Calculated properties

formula & symmetry & case & functional & remark & calculated maximum gap around the Fermi energy [eV] & calculated E$_{gap}$ (HOMO-LUMO) [eV] \\
\hline
Ca$_3$NbN$_3$ & Cmcm & V$_\text{Ca}$[0] (4-fold site), supercell size: 28 atoms & WC & doubtful: the moment doesn't fit the electron count, so bands are partly filled on this k-mesh & 0.224 & 0.000 \\